Computed values

formula & case & method & remark & result \\
\hline
adsorbate-free W(110) & I atom (bonded to C, and to 2 W of the surface) of intact adsorbed EtI, coverage 0.88 per nm² & r2SCAN ΔSCF on r2SCAN+rVV10 geometries & not checked against measurements; at best metastable, as a reacted form is lower & core-level I 3d5/2 binding-energy shift (relative to I bonded to C in gaseous EtI, after adding the adsorbate-free surface's work function) -0.61 eV; initial-state part of the I 3d5/2 shift (relative to I bonded to C in gaseous EtI, after adding the adsorbate-free surface's work function) 2.63 eV; final-state (screening) part of the I 3d5/2 shift (relative to I bonded to C in gaseous EtI, after adding the adsorbate-free surface's work function) -3.24 eV \\
bare monoclinic-phase HfO₂ (-111) substrate & I atom (bonded to Hf, and to Hf of the surface; I-Hf 2.93 Å, I-surface Hf 3.18 Å) of intact adsorbed HfI4, coverage 0.76 per nm² & PBEsol ΔSCF on r2SCAN+rVV10 geometries & not checked against measurements & EB(I 3d5/2) − EB(I 3d5/2, I bonded to Hf in HfI₄ gas) -2.06 eV \\